Calculated properties

[r²SCAN] CdIn2S4 (Fd-3m, #227), (310) face, a half-occupied layer of InS2 termination above S: surface formation energy = 0.6 J/m^2
[r²SCAN] Zn3Al5 (P4/mmm), (001) surface, ending in Zn over Zn and Al: work function φ = 4.4 eV